DFT results

Zr substituting for Ti in TiMo2Al8 [Cm] (1 in 5) was studied in r2SCAN+SOC (remark: doubtful: it includes the strain energy of another functional's geometry), where its substitution energy E_sub equals 0.18 eV.

Within r2SCAN+SOC, Au4Sc [I4/m, tetragonal] is found to have a V/N of 17.6 Å³/atom.

Within PBEsol, a Sn_{Si} center in CoIrFe4Si2 [P-4m2, tetragonal] (1 of 8 replaced) is found to have a lattice constant a of 4.014 Å, a cell length c of 5.721 Å, an average distance from the dopant site to its 14 nearest neighbors of 2.688 Å and a relative variation of the volume per atom of 2.480 %.

Within r2SCAN, a B_{Be}^0 center in ZnBe2BaB2O6F2 [P-3, trigonal] (42-atom supercell, referenced to the pure elements) is found to have a formation energy of 4.92 eV.

AuPtFe2 [P4/mmm, tetragonal] was studied in LDA, where its net spin moment equals 1.53 μB/atom.

Within r2SCAN, a (0001)-oriented surface of Mg3Ba [P63/mmc, hexagonal] (5.4 Å thin film) (remark: doubtful: it includes the strain energy of another functional's geometry) is found to have a surface energy γ of 0.48 J/m².

A (0001)-oriented surface of RhIr3 [P63/mmc, hexagonal] (11.0 Å thin film) was studied in MACE-MPA-0 (machine-learned potential), where its surface energy γ equals 2.36 J/m².

A (100)-oriented surface of Ga2NbTa2 [P4/mbm, tetragonal] (6.8 Å thin film) was studied in PBEsol, where its WF equals 4.42 eV.

A (0001)-oriented surface of WCa3N3 [P63/m, hexagonal] (7.5 Å thin film) was studied in PBEsol, where its nearest-neighbor distance averaged over all atoms equals 2.066 Å, its film thickness t from the outermost nuclear positions equals 5.107 Å and its shortest interatomic distance d_min equals 1.855 Å.

Within r2SCAN-L, BiSn2Ag [Cmcm, orthorhombic] (remark: doubtful: it includes the strain energy of another functional's geometry) is found to have a formation energy per atom of 0.16 eV per atom.

Within PBEsol, a (001)-oriented surface of Sn2Au [C2/c, monoclinic] (6.4 Å thin film) is found to have a WF of 4.33 eV.

Within HSE06, a neutral As-on-S antisite (next to 2 As and 1 In) in a sheet of InAsS3 (20-atom cell, from the pure elements) (remark: doubtful: it includes the strain energy of another functional's geometry) is found to have a formation energy of 1.26 eV.

Within r2SCAN, a (001)-oriented surface of YGe [I41/amd, tetragonal] (21.3 Å thin film) is found to have a nearest-neighbor distance averaged over all atoms of 2.881 Å, a film thickness t from the outermost nuclear positions of 18.98 Å and a shortest interatomic distance d_min of 2.754 Å.

Within EAM (force field), Ag8Pt [I4/mmm, tetragonal] (remark: without LO-TO splitting) is found to have a highest-frequency Γ mode without LO–TO splitting of 164 1/cm.

A V_{In}^0 center (12-fold site) in In5Rh2 [C2/m, monoclinic] (28-atom cell, Rh-rich growth conditions) was studied in HSE06 (remark: doubtful: it includes the strain energy of another functional's geometry), where its formation energy equals 0.22 eV.

PbCa10Sb5 [C2/m, monoclinic] (near configuration) was studied in r2SCAN (remark: doubtful: the average over energy may be far from the value at the Fermi level itself, and can even change the other way), where its DOS near EF (about ±0.4 eV) equals 0.235 states/eV per atom.